{"formula": "wurtzite GaN", "sg": "No. 186", "case": "Ge_{Ga}–Li_{Ga}, charge +1, spin 1, about C1 symmetry, nucleus: Ga with 4 N at 1.93 to 1.95 Å, 3.88 Å from the atom with the most spin", "xc": "PBEsol on HSE06 geometries", "⁶⁹Ga quadrupolar coupling constant C_Q [MHz]": 9.62, "spin density integrated over the atom's Voronoi cell [electrons]": 0.000}